DFT results

We ran DD-PBE0 on HSE06 geometries on the Wᵢ defect in zinc-blende gallium monoarsenide in F-43m (charge +3, spin 3/2, about Td symmetry, nucleus: As with 4 Ga at 2.44 to 2.45 Å, 8.52 Å from the atom with the most spin, mean of 12 alike) (remark: the isotropic part lacks core polarization) and found that its isotropic hyperfine coupling to arsenic-75 is 1.00 MHz and its ⁷⁵As dipolar hyperfine coupling A_dip (A∥ = A_iso + 2A_dip) is 0.34 MHz.